Relaxed structures from a DFT study of C on Si's site next to a vacancy of Si in SiC (F-43m)

They can include metastable forms and reference structures, such as a clean host or a free molecule. Learned potentials proposed many of the starting structures, and made any amorphous part.

A periodic cell (C129Si126), relaxed in r2SCAN:
255
Lattice="-8.7134 8.7134 8.7134 8.7134 -8.7134 8.7134 8.7134 8.7134 -8.7134" pbc="T T T"
C 7.621 7.628 -7.619
Si 8.71 6.538 -6.531
Si 6.528 8.717 -6.527
C 7.617 5.449 -5.441
C 7.622 9.798 -5.436
Si 6.523 6.538 -4.35
Si 8.712 8.71 -4.351
Si 6.53 10.892 -4.355
C 7.616 3.276 -3.262
C 11.981 3.27 -3.271
C 9.803 5.443 -3.272
C 5.424 5.457 -3.259
C 7.619 7.622 -3.264
C 5.435 9.8 -3.265
Si 4.342 2.191 -2.174
Si 8.711 2.187 -2.176
Si 13.077 2.189 -2.18
Si 6.521 4.368 -2.175
Si 10.897 4.361 -2.179
Si 4.323 6.546 -2.168
Si 8.711 6.532 -2.18
Si 6.526 8.71 -2.177
Si 4.345 10.886 -2.181
C 3.261 1.095 -1.087
C 7.617 1.099 -1.089
C 11.987 1.098 -1.091
C 1.081 3.276 -1.081
C 5.424 3.287 -1.086
C 9.804 3.276 -1.09
C 7.618 5.45 -1.088
C 3.206 5.492 -1.077
C 5.432 7.624 -1.086
C 9.804 7.619 -1.091
C 3.251 9.796 -1.084
C 7.619 9.799 -1.093
C 1.087 11.979 -1.087
C 5.435 11.975 -1.092
C 3.261 14.159 -1.092
C 1.02 7.891 -0.764
Si -0.001 0.005 0.003
Si 4.352 0.003 -0.001
Si 8.712 0.006 -0.005
Si 13.075 0.006 -0.004
Si 2.172 2.185 0.004
Si 6.524 2.19 -0.001
Si 10.901 2.192 -0.005
Si 0.004 4.37 0.016
Si 4.326 4.378 0.006
Si 8.713 4.363 -0.002
Si 6.527 6.536 0.002
Si 2.106 6.562 0.049
C -0.01 8.718 0.037
Si 4.344 8.708 0.006
Si 8.711 8.708 -0.004
Si 2.141 10.862 -0.006
Si 6.528 10.885 -0.006
Si -0.002 13.069 0.004
Si 4.338 13.058 -0.006
Si 2.173 15.25 -0.001
C -0.97 7.759 1.003
C 0.988 9.715 1.016
C 3.264 -1.088 1.087
C 1.091 1.09 1.097
C 5.442 1.093 1.087
C 9.807 1.1 1.078
C 14.161 1.094 1.091
C -1.085 3.259 1.111
C 3.262 3.27 1.098
C 7.621 3.274 1.085
C 11.993 3.282 1.088
C 1.087 5.437 1.126
C 5.437 5.447 1.093
C 9.803 5.449 1.09
C 3.266 7.624 1.11
C 7.62 7.621 1.091
C 5.438 9.799 1.088
C -1.091 11.983 1.097
C 3.24 11.958 1.087
C 1.085 14.16 1.092
Si 2.183 0 2.185
Si 6.536 0 2.172
Si 10.897 0.008 2.161
Si 0.002 2.174 2.191
Si 4.359 2.178 2.185
Si 8.718 2.186 2.167
Si 13.074 2.185 2.178
Si -2.171 4.368 2.179
Si 2.179 4.353 2.198
Si 6.532 4.354 2.182
Si 10.897 4.363 2.178
Si 4.356 6.53 2.191
Si 8.712 6.532 2.182
Si 0.012 6.573 2.163
Si -2.145 8.735 2.159
Si 2.147 8.702 2.165
Si 6.531 8.712 2.179
Si -0.022 10.873 2.167
Si 4.345 10.886 2.174
Si -2.182 13.073 2.182
Si 2.171 13.064 2.177
C 9.809 -1.08 3.234
C 7.629 1.096 3.249
C 1.09 -1.089 3.272
C 5.443 -1.094 3.252
C 14.143 -1.086 3.278
C 3.28 1.085 3.28
C 11.977 1.093 3.264
C -3.266 3.274 3.269
C 1.093 3.262 3.282
C 5.453 3.26 3.277
C 9.804 3.269 3.266
C 3.272 5.44 3.282
C 7.623 5.438 3.276
C -1.086 5.473 3.255
C -3.245 7.635 3.253
C 1.091 7.627 3.283
C 5.445 7.623 3.273
C -1.094 9.812 3.283
C 3.245 9.802 3.254
C 7.62 9.803 3.265
C 1.083 11.965 3.254
C 5.439 11.977 3.259
C 3.265 14.154 3.265
Si 6.546 -2.203 4.339
Si 10.871 -2.161 4.341
Si 8.735 -0.007 4.334
Si -4.35 8.721 4.35
Si 13.055 -4.346 4.358
Si 2.182 -2.18 4.357
Si 4.38 -0.011 4.37
Si 13.043 0.003 4.372
Si 2.186 2.171 4.367
Si 6.55 2.164 4.366
Si 10.89 2.179 4.355
Si 4.365 4.349 4.367
Si 8.715 4.344 4.369
Si -4.358 4.36 4.357
Si 0.002 4.366 4.352
Si -2.176 6.543 4.355
Si 2.181 6.534 4.365
Si 6.537 6.532 4.363
Si -0.001 8.719 4.365
Si 4.348 8.714 4.352
Si -2.186 10.901 4.364
Si 2.174 10.893 4.356
Si -0.006 13.067 4.353
C 9.867 -3.342 5.302
C 7.566 -1.025 5.316
C 7.624 -5.44 5.438
C 11.963 -5.43 5.448
C 5.455 -3.267 5.44
C 3.276 -1.093 5.449
C 9.793 1.09 5.439
C -1.092 3.271 5.442
C 11.976 3.267 5.445
C 9.801 5.446 5.447
C -3.269 5.45 5.444
C 7.625 7.627 5.447
C 5.442 9.806 5.44
C 11.925 -1.084 5.478
C 1.091 1.084 5.451
C 5.494 1.065 5.474
C 7.632 3.238 5.474
C 3.283 3.253 5.456
C 1.093 5.443 5.451
C 5.454 5.438 5.455
C -1.091 7.629 5.451
C 3.27 7.625 5.451
C -3.276 9.813 5.45
C 1.088 9.809 5.451
Si 8.71 -6.523 6.535
Si 6.573 -4.32 6.533
Si 10.843 -4.319 6.545
Si 4.373 -2.178 6.536
Si 2.184 -0.005 6.537
Si -0.001 2.177 6.533
Si 4.38 2.159 6.548
Si 2.186 4.349 6.538
Si 6.545 4.345 6.544
Si -2.184 4.356 6.532
Si 10.887 4.355 6.535
Si -4.36 6.537 6.533
Si 0 6.535 6.537
Si 4.363 6.533 6.538
Si 8.713 6.537 6.536
Si -2.184 8.72 6.538
Si 2.181 8.719 6.537
Si 6.535 8.719 6.533
Si 6.619 -0.058 6.595
Si 10.809 0.006 6.568
Si 8.725 2.138 6.575
C 7.624 -7.618 7.624
C 5.458 -5.434 7.624
C 3.277 -3.263 7.624
C 5.459 -1.095 7.632
C 3.275 1.081 7.627
C 5.479 3.237 7.633
C 1.09 3.262 7.623
C -1.093 5.444 7.623
C 3.279 5.436 7.624
C 7.627 5.445 7.627
C -3.273 7.627 7.623
C 1.092 7.626 7.623
C 5.45 7.627 7.623
C 7.569 -3.325 7.74
C 7.752 0.966 7.759
Si 6.541 -6.525 8.718
Si 4.382 -4.335 8.714
Si 2.183 -2.177 8.714
Si 6.6 -2.13 8.707
Si 4.367 -0.004 8.717
Si 6.573 2.139 8.735
Si 2.181 2.173 8.711
Si 4.372 4.343 8.715
Si -0.002 4.352 8.708
Si -2.186 6.532 8.708
Si 2.184 6.532 8.709
Si 6.538 6.538 8.713
C 5.47 -3.233 9.816
C 3.271 -1.087 9.804
C 1.088 1.083 9.795
C 5.446 1.091 9.811
C -1.095 3.26 9.791
C 3.27 3.265 9.799
C -3.282 5.436 9.792
C 1.09 5.444 9.793
C 5.45 5.446 9.799
C -1.093 7.625 9.793
C 3.273 7.629 9.792
Si 4.365 -2.167 10.895
Si 2.178 0.001 10.891
Si -0.006 2.17 10.879
Si 4.355 2.181 10.895
Si -2.189 4.347 10.874
Si 2.177 4.358 10.886
Si -4.364 6.528 10.884
Si -0.002 6.534 10.876
Si 4.358 6.54 10.883
C -1.099 5.435 11.947
C 3.27 -3.261 11.983
C 1.087 -1.088 11.981
C 3.265 1.093 11.982
C 1.085 3.256 11.958
C 5.439 3.274 11.986
C 3.272 5.453 11.964
Si -0.021 4.36 13.046
Si 2.177 -2.176 13.07
Si -0.002 0.004 13.07
Si -2.181 2.183 13.067
Si 2.169 2.186 13.068
Si -4.353 4.356 13.069
C 3.27 -1.085 14.154
C 1.085 1.095 14.159
Si 2.176 0.006 15.246
C 1.087 -1.086 16.337

A periodic cell (C129Si126, net moment 2 μB), relaxed in r2SCAN:
255
Lattice="-8.7134 8.7134 8.7134 8.7134 -8.7134 8.7134 8.7134 8.7134 -8.7134" pbc="T T T"
C 7.621 7.626 -7.619
Si 8.711 6.537 -6.531
Si 6.528 8.714 -6.527
C 7.619 5.448 -5.442
C 7.622 9.798 -5.439
Si 6.526 6.537 -4.35
Si 8.713 8.711 -4.352
C 7.619 3.271 -3.265
C 9.803 5.441 -3.273
C 5.43 5.454 -3.259
C 7.621 7.623 -3.265
C 5.44 9.804 -3.266
Si 4.357 2.176 -2.176
Si 8.711 2.182 -2.176
Si 2.171 4.354 -2.165
Si 6.526 4.363 -2.176
Si 10.894 4.357 -2.18
Si 4.332 6.544 -2.169
Si 8.712 6.532 -2.181
Si 6.53 8.713 -2.178
Si 4.353 10.895 -2.181
Si 2.178 13.072 -2.179
C 3.268 1.087 -1.087
C 7.621 1.094 -1.087
C 11.98 1.09 -1.09
C 16.336 1.089 -1.09
C 1.09 3.261 -1.084
C 5.432 3.279 -1.086
C 9.803 3.271 -1.089
C 14.156 3.262 -1.091
C 7.621 5.448 -1.09
C 3.221 5.48 -1.08
C 5.437 7.625 -1.088
C 9.803 7.621 -1.092
C 3.263 9.808 -1.09
C 7.621 9.802 -1.092
C 1.089 11.985 -1.088
C 5.442 11.981 -1.092
C 1.037 7.907 -0.806
Si -0.001 0.001 0.003
Si 4.357 -0.001 0.002
Si 8.713 0.002 0.001
Si 13.07 0.001 0
Si 2.179 2.174 0.004
Si 6.528 2.186 0.001
Si 10.897 2.186 -0.001
Si 0.011 4.346 0.01
Si 4.335 4.372 0.005
Si 8.713 4.361 -0.002
Si 6.53 6.535 0
Si 2.115 6.56 0.027
C -0.005 8.734 0.021
Si 4.347 8.712 -0.001
Si 8.712 8.709 -0.004
Si 2.144 10.866 -0.011
Si 6.531 10.89 -0.003
Si -0.001 13.072 0.002
Si 4.343 13.06 -0.003
C -0.967 7.755 0.981
C 0.982 9.713 1
C 3.266 -1.09 1.09
C 7.622 -1.09 1.089
C 11.981 -1.088 1.087
C 1.092 1.086 1.096
C 5.445 1.091 1.089
C 9.805 1.095 1.086
C 14.158 1.089 1.091
C -1.087 3.254 1.103
C 3.265 3.267 1.094
C 7.622 3.274 1.085
C 11.991 3.279 1.088
C 1.085 5.438 1.102
C 5.44 5.447 1.091
C 9.803 5.448 1.088
C 3.263 7.623 1.095
C 7.621 7.621 1.089
C 5.44 9.8 1.087
C -1.091 11.987 1.095
C 3.242 11.96 1.086
C 1.087 14.161 1.091
Si 0.012 6.573 2.148
Si -2.143 8.733 2.148
Si 8.712 -2.179 2.178
Si 13.071 -2.176 2.176
Si 2.184 -0.002 2.186
Si 6.536 0.001 2.179
Si 10.893 0.004 2.174
Si 0.002 2.171 2.188
Si 4.36 2.178 2.184
Si 8.715 2.187 2.171
Si 13.073 2.184 2.178
Si -2.17 4.367 2.172
Si 2.179 4.354 2.186
Si 6.533 4.355 2.181
Si 10.896 4.363 2.177
Si 4.353 6.532 2.182
Si 8.712 6.532 2.181
Si 2.144 8.702 2.153
Si 6.531 8.71 2.176
Si -0.02 10.871 2.158
Si 4.345 10.885 2.172
Si -2.181 13.073 2.182
Si 2.171 13.064 2.175
C -1.084 5.473 3.245
C -3.241 7.632 3.244
C 3.242 9.799 3.247
C 1.083 11.963 3.25
C 1.09 -1.09 3.272
C 5.443 -1.092 3.262
C 9.803 -1.084 3.261
C 14.145 -1.087 3.28
C 3.278 1.088 3.279
C 7.627 1.102 3.255
C 11.979 1.094 3.267
C -3.264 3.275 3.265
C 1.091 3.265 3.273
C 5.45 3.264 3.275
C 9.805 3.273 3.265
C 3.268 5.443 3.273
C 7.623 5.439 3.275
C 1.089 7.625 3.272
C 5.442 7.622 3.268
C -1.091 9.808 3.274
C 7.62 9.799 3.264
C -3.27 11.984 3.271
C 5.437 11.974 3.261
C 3.263 14.154 3.265
Si 8.725 0.01 4.346
Si 0.002 4.368 4.347
Si -2.172 6.543 4.349
Si -4.344 8.717 4.346
Si 4.343 8.71 4.347
Si 13.064 -4.354 4.36
Si 2.181 -2.18 4.357
Si 6.539 -2.194 4.356
Si 10.885 -2.166 4.355
Si 4.375 -0.003 4.373
Si 13.049 0.005 4.372
Si -2.181 2.18 4.356
Si 2.183 2.176 4.364
Si 6.543 2.172 4.367
Si 10.892 2.186 4.354
Si 8.715 4.347 4.368
Si -4.354 4.362 4.354
Si 4.36 4.353 4.362
Si 2.178 6.534 4.359
Si 6.534 6.532 4.36
Si -0.001 8.715 4.359
Si -2.181 10.895 4.36
Si 2.171 10.888 4.351
Si 6.528 10.886 4.351
Si -0.005 13.064 4.351
Si 4.354 13.066 4.353
C 9.914 -3.391 5.322
C 7.528 -0.976 5.337
C 5.446 -3.272 5.442
C 3.273 -1.091 5.449
C 1.09 1.088 5.449
C 9.798 1.102 5.438
C -1.09 3.275 5.439
C 11.981 3.273 5.443
C 1.09 5.446 5.447
C 9.803 5.447 5.446
C -3.264 5.452 5.441
C -5.439 7.626 5.439
C -1.088 7.626 5.447
C 3.266 7.622 5.447
C 7.623 7.625 5.445
C -3.265 9.802 5.447
C 1.087 9.804 5.448
C 5.436 9.799 5.437
C 3.263 11.978 5.441
C 11.935 -1.08 5.48
C 5.472 1.09 5.477
C 7.63 3.244 5.473
C 3.273 3.264 5.453
C 5.45 5.44 5.452
C -5.44 11.974 5.45
Si 8.712 -6.535 6.534
Si 6.539 -4.358 6.52
Si 4.366 -2.178 6.536
Si 2.181 -0.002 6.536
Si -0.001 2.181 6.532
Si 4.367 2.174 6.545
Si 6.541 4.348 6.543
Si -2.18 4.36 6.532
Si 2.18 4.354 6.537
Si -4.355 6.536 6.533
Si 0 6.535 6.536
Si 4.359 6.533 6.537
Si 8.713 6.536 6.535
Si -6.532 8.714 6.532
Si -2.178 8.713 6.537
Si 2.177 8.713 6.536
Si 6.531 8.714 6.532
Si 4.352 10.89 6.531
Si 6.586 -0.017 6.591
Si 10.829 0.027 6.561
Si 8.725 2.147 6.574
C 3.273 -3.265 7.623
C 5.45 -1.087 7.627
C 3.27 1.088 7.627
C 5.473 3.244 7.633
C 1.088 3.266 7.625
C -5.448 5.447 7.623
C -1.091 5.445 7.625
C 3.275 5.438 7.626
C 7.626 5.447 7.626
C -7.624 7.625 7.623
C -3.268 7.624 7.625
C 1.09 7.623 7.626
C 5.446 7.625 7.624
C 7.528 -3.377 7.737
C 7.747 0.98 7.756
Si 6.536 -6.535 8.715
Si 4.375 -4.341 8.711
Si 2.181 -2.177 8.712
Si 6.586 -2.123 8.696
Si 4.361 0.001 8.715
Si 6.57 2.147 8.734
Si 2.179 2.176 8.713
Si 4.369 4.346 8.717
Si -0.002 4.355 8.714
Si -6.537 6.536 8.714
Si -2.182 6.532 8.714
Si 2.181 6.532 8.714
Si 6.536 6.537 8.714
C 5.472 -3.237 9.803
C 3.27 -1.087 9.801
C 1.088 1.084 9.798
C 5.446 1.093 9.807
C -1.093 3.264 9.799
C 3.269 3.266 9.802
C -3.277 5.437 9.8
C 1.088 5.445 9.803
C 5.449 5.447 9.802
Si 4.367 -2.169 10.888
Si 2.179 -0.001 10.89
Si -0.004 2.17 10.884
Si 4.357 2.18 10.894
Si -2.185 4.35 10.886
Si 2.178 4.356 10.892
Si -4.361 6.531 10.89
C 3.273 -3.26 11.978
C 1.088 -1.089 11.98
C 3.269 1.089 11.98
C 1.088 3.254 11.968
C -1.095 5.439 11.973
C 3.273 5.45 11.974
Si 2.18 -2.177 13.068
Si -0.002 0 13.069
Si 2.178 2.178 13.07
Si -0.019 4.346 13.059
C 1.088 1.089 14.159
C -1.095 3.259 14.153

A periodic cell (C129Si126, net moment 2 μB), relaxed in HSE06:
255
Lattice="-8.6976 8.6976 8.6976 8.6976 -8.6976 8.6976 8.6976 8.6976 -8.6976" pbc="T T T"
C 7.606 7.612 -7.605
Si 8.695 6.525 -6.519
Si 6.516 8.698 -6.515
C 7.605 5.439 -5.432
C 7.608 9.78 -5.429
Si 6.514 6.525 -4.342
Si 8.696 8.695 -4.344
C 7.605 3.265 -3.259
C 5.419 5.444 -3.253
C 9.784 5.43 -3.267
C 7.606 7.609 -3.259
C 5.43 9.786 -3.26
Si 4.349 2.171 -2.172
Si 8.695 2.178 -2.172
Si 2.17 4.343 -2.16
Si 10.874 4.349 -2.176
Si 6.514 4.355 -2.172
Si 4.324 6.532 -2.165
Si 8.696 6.52 -2.177
Si 6.517 8.697 -2.174
Si 4.345 10.875 -2.176
C 3.262 1.085 -1.085
C 7.606 1.092 -1.085
C 11.957 1.087 -1.087
C 16.305 1.087 -1.088
C 1.087 3.254 -1.082
C 5.421 3.274 -1.084
C 9.785 3.265 -1.087
C 14.13 3.255 -1.089
C 7.606 5.438 -1.088
C 3.214 5.471 -1.077
C 5.427 7.611 -1.086
C 9.785 7.607 -1.091
C 3.257 9.791 -1.088
C 7.607 9.784 -1.09
C 1.087 11.963 -1.086
C 5.432 11.96 -1.09
C 3.259 14.134 -1.089
C 1.031 7.895 -0.802
Si -0.001 0 0.003
Si 4.348 -0.001 0.002
Si 8.696 0.002 0.001
Si 13.046 0.001 -0.001
Si 2.175 2.169 0.005
Si 6.516 2.182 0.001
Si 10.877 2.182 -0.001
Si 0.012 4.335 0.013
Si 4.326 4.365 0.005
Si 8.696 4.353 -0.002
Si 6.517 6.523 0
Si 2.111 6.552 0.028
C -0.006 8.724 0.027
Si 4.339 8.697 -0.001
Si 8.695 8.693 -0.004
Si 2.137 10.843 -0.01
Si 6.518 10.87 -0.003
Si -0.002 13.048 0.003
Si 4.334 13.035 -0.003
C -0.959 7.75 0.973
C 0.97 9.688 0.991
C 3.26 -1.088 1.088
C 7.608 -1.089 1.087
C 11.959 -1.086 1.085
C 1.09 1.083 1.094
C 5.434 1.089 1.087
C 9.787 1.094 1.084
C 14.132 1.087 1.089
C -1.085 3.248 1.101
C 3.259 3.261 1.093
C 7.608 3.269 1.083
C 11.969 3.274 1.086
C 1.082 5.429 1.1
C 5.43 5.437 1.089
C 9.785 5.438 1.086
C 3.257 7.609 1.093
C 7.607 7.607 1.087
C 5.43 9.782 1.085
C 3.234 11.936 1.084
C -1.089 11.965 1.093
C 1.084 14.135 1.089
Si 0.011 6.564 2.142
Si -2.138 8.718 2.143
Si 2.137 8.687 2.146
Si 8.695 -2.176 2.174
Si 13.047 -2.173 2.171
Si 2.18 -0.002 2.183
Si 6.523 0.001 2.174
Si 10.873 0.004 2.17
Si 0.001 2.166 2.184
Si 4.351 2.174 2.18
Si 8.699 2.184 2.167
Si 13.049 2.18 2.174
Si 2.174 4.346 2.182
Si 6.52 4.348 2.177
Si -2.167 4.359 2.169
Si 10.876 4.355 2.173
Si 4.345 6.521 2.178
Si 8.696 6.52 2.177
Si 6.518 8.694 2.172
Si -0.019 10.849 2.152
Si 4.336 10.865 2.168
Si -2.177 13.049 2.178
Si 2.166 13.04 2.171
C 7.612 1.101 3.248
C -1.082 5.464 3.237
C -3.234 7.619 3.237
C 3.234 9.781 3.239
C 1.08 11.94 3.243
C 1.088 -1.088 3.266
C 5.432 -1.09 3.256
C 9.785 -1.082 3.255
C 14.118 -1.085 3.274
C 3.272 1.086 3.274
C 11.956 1.092 3.262
C -3.258 3.269 3.259
C 1.089 3.259 3.267
C 5.44 3.258 3.269
C 9.786 3.267 3.26
C 3.262 5.433 3.267
C 7.609 5.429 3.27
C 1.087 7.611 3.266
C 5.432 7.608 3.262
C -1.089 9.79 3.268
C 7.606 9.781 3.258
C -3.264 11.962 3.265
C 5.427 11.952 3.255
C 3.257 14.128 3.258
Si 2.176 -2.176 4.349
Si 6.523 -2.19 4.345
Si 10.868 -2.161 4.344
Si 8.71 0.013 4.336
Si -2.177 2.176 4.348
Si 10.872 2.182 4.347
Si -4.347 4.354 4.346
Si 0.001 4.361 4.338
Si -2.169 6.531 4.341
Si -4.336 8.7 4.337
Si 4.334 8.694 4.338
Si 8.696 8.697 4.347
Si 2.166 10.868 4.343
Si 6.515 10.866 4.342
Si -0.005 13.039 4.342
Si 4.345 13.042 4.345
Si 13.04 -4.346 4.352
Si 4.368 -0.003 4.366
Si 13.024 0.005 4.365
Si 2.178 2.173 4.356
Si 6.531 2.168 4.36
Si 4.351 4.346 4.355
Si 8.699 4.338 4.361
Si 2.173 6.522 4.351
Si 6.521 6.52 4.352
Si -0.002 8.7 4.351
Si -2.177 10.875 4.352
C 9.898 -3.388 5.31
C 7.511 -0.973 5.325
C 5.435 -3.266 5.432
C 3.267 -1.089 5.439
C 1.087 1.086 5.439
C 9.78 1.1 5.429
C -1.089 3.269 5.429
C 3.267 3.258 5.444
C 11.959 3.267 5.434
C -3.258 5.442 5.431
C 1.087 5.436 5.438
C 5.439 5.43 5.442
C 9.785 5.437 5.436
C -5.429 7.612 5.428
C -1.086 7.612 5.438
C 3.259 7.609 5.437
C 7.609 7.611 5.436
C -3.259 9.784 5.438
C 1.084 9.786 5.438
C 5.425 9.781 5.427
C -5.431 11.951 5.44
C 3.257 11.956 5.431
C 11.912 -1.078 5.472
C 5.464 1.087 5.469
C 7.615 3.237 5.465
Si 8.695 -6.524 6.523
Si 6.523 -4.354 6.508
Si 4.358 -2.174 6.525
Si 2.177 -0.002 6.524
Si -0.002 2.177 6.52
Si 4.359 2.171 6.533
Si 2.176 4.346 6.525
Si 6.529 4.341 6.531
Si -2.176 4.352 6.521
Si 10.871 4.35 6.523
Si -4.348 6.524 6.521
Si -0.001 6.523 6.525
Si 4.35 6.521 6.525
Si 8.697 6.524 6.523
Si -6.521 8.698 6.52
Si -2.174 8.697 6.525
Si 2.172 8.697 6.525
Si 6.518 8.698 6.52
Si 4.343 10.869 6.52
Si 6.574 -0.014 6.582
Si 10.808 0.027 6.552
Si 8.708 2.142 6.564
C 3.267 -3.259 7.609
C 5.44 -1.085 7.614
C 3.263 1.086 7.613
C 5.464 3.237 7.619
C 1.086 3.26 7.611
C -1.089 5.435 7.611
C 3.269 5.428 7.612
C 7.612 5.437 7.612
C -7.611 7.612 7.609
C -3.262 7.61 7.612
C 1.087 7.609 7.612
C 5.435 7.611 7.61
C 7.511 -3.373 7.725
C 7.739 0.973 7.75
Si 6.523 -6.524 8.699
Si 4.368 -4.332 8.695
Si 2.177 -2.174 8.696
Si 6.574 -2.116 8.685
Si 4.352 0.002 8.7
Si 6.56 2.142 8.718
Si 2.174 2.172 8.697
Si -0.002 4.347 8.698
Si 4.362 4.337 8.701
Si -6.526 6.524 8.698
Si -2.179 6.519 8.698
Si 2.177 6.52 8.698
Si 6.524 6.525 8.698
C 5.464 -3.23 9.785
C 3.263 -1.085 9.784
C 1.086 1.081 9.779
C 5.435 1.091 9.789
C -1.091 3.257 9.781
C 3.263 3.26 9.785
C -3.273 5.427 9.782
C 1.086 5.435 9.785
C 5.439 5.437 9.784
Si 4.359 -2.165 10.869
Si 2.174 -0.001 10.87
Si -0.004 2.166 10.864
Si 4.349 2.176 10.874
Si -2.182 4.342 10.866
Si 2.174 4.348 10.872
Si -4.354 6.519 10.87
C 1.086 3.248 11.946
C 3.267 -3.254 11.956
C 1.086 -1.087 11.959
C 3.263 1.086 11.958
C -1.093 5.429 11.951
C 3.267 5.44 11.952
Si 2.176 -2.173 13.044
Si 2.174 2.174 13.046
Si -0.02 4.334 13.032
C 1.086 1.087 14.133
C -1.093 3.253 14.127
